{"compound": "low-density amorphous InGaZnO4 (5.53 g/cm³)", "system": "O atom (bonded to 3 In and 1 Ga; 3.01 Å from the defect) at an O vacancy holding one H (charge +1; as H on metal; the missing O was bonded to 4 In; nearest metals In at 2.2 Å, In at 2.3 Å, In at 2.5 Å, In at 2.5 Å and Ga at 3.5 Å)", "method": "DFT-r2SCAN", "remark": "not checked against measurements; a learned potential made the glass; without the cell's charged background, about 0.2 eV higher per unit of positive charge; with the core hole its sign may differ", "initial-state O 1s binding-energy shift (relative to its element's mean in the defect-free film) [eV]": -0.09, "initial-state O 1s binding-energy shift (relative to the same atom without the defect) [eV]": 0.07}